Y4Te3Se4 [C2/m] was studied in hybrid DFT (HSE06), where its theoretical band gap equals 2.07 eV.
Within hybrid DFT (HSE06), Na2Be2F7 [C2/m] is found to have a theoretical band gap of 2.87 eV.
In the lab, SrCu2GeS4 (trigonal) shows a band gap of 2.8 eV. SrCu2GeS4 [Pmn2_1] was studied in hybrid DFT (HSE06), where its theoretical band gap equals 2.42 eV.
CmAsO3 [P2_1/m] was studied in hybrid DFT (HSE06), where its theoretical band gap equals 3.91 eV.
Experimentally, BiO2 (monoclinic, C2/c) has an optical gap of 2.0 eV (powder, UV-Vis diffuse reflectance). Within hybrid DFT (HSE06), BiO2 [Pnna] is found to have a theoretical band gap of 2.21 eV.
Ba3Pd4Al2 [C2/m] was studied in DFT (r2SCAN), where its theoretical band gap equals 0.00 eV.
Within r2SCAN+rVV10, Fr2KInSb2 [Ibam] is found to have a theoretical band gap of 0.96 eV.
K4Mg3H10 [I4/mmm] was studied in hybrid DFT (HSE06), where its theoretical band gap equals 4.12 eV.
Within DFT (r2SCAN), FeCo7 [Cmmm] is found to have a theoretical band gap of 0.00 eV.
Within hybrid DFT (HSE06), TlNpS2F [P2_1/m] is found to have a theoretical band gap of 2.10 eV.
Sc3Se2 [R-3m] was studied in DFT (r2SCAN), where its theoretical band gap equals 0.00 eV.
Be3Mn4Ge3O12Se [P-43n] was studied in hybrid DFT (HSE06), where its theoretical band gap equals 3.89 eV.
Within hybrid DFT (HSE06), Cu6ZnO8 [Fm-3m] is found to have a theoretical band gap of 0.00 eV.
Within DFT (r2SCAN), FeRh3 [P6_3/mmc] is found to have a theoretical band gap of 0.00 eV.
Na3ThBr7 [Cm] was studied in hybrid DFT (HSE06), where its theoretical band gap equals 4.91 eV.
Within r2SCAN+U, KGaUCl6 [P-31c] is found to have a theoretical band gap of 1.73 eV.
Within hybrid DFT (HSE06), Tl3SmSc2Te6 [C2/m] (remark: 4f levels left out) is found to have a theoretical band gap of 0.68 eV.
K2WCl2F4 [C2/m] was studied in hybrid DFT (HSE06), where its theoretical band gap equals 2.49 eV.
Within hybrid DFT (HSE06), Fr2Ga2SeS3 [P1] is found to have a theoretical band gap of 3.86 eV.
Within hybrid DFT (HSE06), Cs5Au4I [P4/mmm] is found to have a theoretical band gap of 1.55 eV.
Within DFT (r2SCAN), Ta2NbMo [F-43m] is found to have a theoretical band gap of 0.00 eV.
Within r2SCAN+rVV10, Zn2(TeO3)Cl2 [Pccn] is found to have a theoretical band gap of 4.03 eV.
Within hybrid DFT (HSE06), EuCoN3 [C2/m] is found to have a theoretical band gap of 1.33 eV.
GaAl2SnSe6 [C2/c] was studied in hybrid DFT (HSE06), where its theoretical band gap equals 0.46 eV.
Within hybrid DFT (HSE06), Na3PO4·3H2O [R3] is found to have a theoretical band gap of 6.59 eV.
Within hybrid DFT (HSE06), C14H28Al4B2Br14N4 [P-1] is found to have a theoretical band gap of 3.63 eV.
Within DFT (r2SCAN), PdAg12Au3 [P4/mmm] is found to have a theoretical band gap of 0.00 eV.
Within r2SCAN+rVV10, CsCuS3 [C2/c] is found to have a theoretical band gap of 1.10 eV.
AuCr3O8 [C2/m] was studied in hybrid DFT (HSE06), where its theoretical band gap equals 2.21 eV.
Within DFT (r2SCAN), Hf6TaIn5 [Cmmm] is found to have a theoretical band gap of 0.00 eV.
Within DFT (r2SCAN), PtSbP [P2_13] is found to have a theoretical band gap of 0.47 eV.
When ZnSe (phase not stated) is measured, the band gap is 2.8 eV (77 K). Within GW (G0W0 from r2SCAN), 6H-ZnSe is found to have a theoretical band gap of 2.70 eV.